DFT results

rhombohedral Li2AcCu9 intermetallic [R-3m]
functional: r2SCAN
net magnetization: 0.00 μ_B/atom